Calculated properties

r2SCAN+rVV10 run on amorphous SiO2 surface with 4.1 OH groups per square nanometer, reaction O-H* + O-GaCl2* → (O)2GaCl* + HCl (later ligand exchange; following O-H* + GaCl3 → O-GaCl2* + HCl; the grafted Ga is bonded to one O and one OH of the surface), cell area 1.45 nm² (remark: one patch of a glass that a learned potential made) finished: pre-reaction HOMO level of the slab relative to E_vac = -8.29 eV, slab LUMO energy relative to vacuum before the reaction step = -2.38 eV, μ_z(TS) − μ_z(initial surface) per cell with z pointing out of the surface = 0.29 e Å